[r2SCAN] amorphous InGaZnO4 of low density (4.75 g/cm³), In atom (neighbours O at 2.09, 2.11, 2.12 and 2.22 Å; nearest metal Ga at 3.08 Å; 1.76 Å from the defect) at an O vacancy (charge +1; the missing O was bonded to 1 In and 2 Ga; nearest metals In at 1.8 Å, Ga at 1.8 Å, Ga at 2.8 Å, Ga at 3.2 Å and Zn at 3.6 Å) (remark: not checked against measurements; a learned potential made the glass; this method's Ga and In couplings were 30 to 70% too small in two measured radicals; the isotropic part lacks core polarization; this form is never the stable one in HSE06): ¹¹⁵In hyperfine tensor average (Axx + Ayy + Azz)/3 = 1352 MHz, ¹¹⁵In HFCC (smallest-magnitude principal component) = 1302 MHz, A_mid(¹¹⁵In) (hyperfine principal value of intermediate magnitude) = 1308 MHz, ¹¹⁵In hyperfine coupling tensor principal component (largest in magnitude) = 1446 MHz